Computed values

Crystal, System, Theory, Remark, "C-13 isotropic hyperfine constant (A_iso) on the maximum-spin atom, charge state +1 [MHz]"
C on Si's site near the interface of nitrided SiO2 on the polar faces of 4H-SiC, "0.7 Å into the 4H-SiC from interface 1, the Si face, (0001), of 4H-SiC against nitrided SiO2, at a site bonded to 3 C + 1 N", HSE06, one site in one model; this method missed its lab check, 101.1